{"compound": "Zr3AlS", "space_group": "Cmcm", "system": "neutral point defect Al_Zr (15-fold site), 30-atom cell, chemical potentials of the pure elements", "method": "r2SCAN", "formation energy [eV]": 1.89}
{"compound": "MnFe2Pt2Ni5", "space_group": "C2/m", "system": "neutral Pt vacancy, 30-atom cell, from the pure elements", "method": "PBEsol", "formation energy [eV]": 1.96}